First-principles data

We ran GGA-PBEsol on monoclinic Rb2K2AgAuP2 (space group Pm, no. 6) (biaxially strained by +1.5% in the (010) plane, cell otherwise fixed) and found that its strain energy per atom is 2.190 meV per atom and its mean biaxial stress (tension positive) is 0.811 GPa.
When tetragonal Ce2Se2BrCl (space group P-4m2, no. 115) (uniaxial [001] strain of +1%) is calculated with PET-OMat-S (machine-learned potential), the strain energy per atom is 0.774 meV per atom and the longitudinal stress in uniaxial tension (+) or compression (−) is 0.944 GPa.
We ran GAM on MgHg3S4 (space group R3m) (+4.5% biaxial strain in the (11-20) plane, other dimensions held) and found that its strain energy per atom is 30.67 meV per atom and its mean biaxial stress (tension positive) is 3.828 GPa.
We ran r²SCAN on tetragonal Ta5Cr4 (space group I4/mmm, no. 139) (biaxially strained by -3% in the (110) plane, cell otherwise fixed) (remark: doubtful) and found that its strain energy per atom is 46.14 meV per atom.